Computed values

Task: estimate the r²SCAN on r²SCAN+rVV10 geometries result for a surface Ti atom (bonded to 5 N, and to O of the adsorbate; 0.2 Å above the adsorbate-free surface's top heavy atom) beside the adsorbed product of the step Ti(OiPr)4 → Ti(OiPr)3* + OiPr* on bare (100) face of TiN (coverage 0.86 per nm²) (remark: not fully relaxed in its magnetic state; the product may have lower forms).
Answer: Bader charge of Ti (ground state) 2.00 e, Bader charge of Ti (with the core hole, counting its charge) 1.58 e, local spin moment of Ti (ground state) 0.00 μB and local spin moment of Ti (with the core hole) -1.81 μB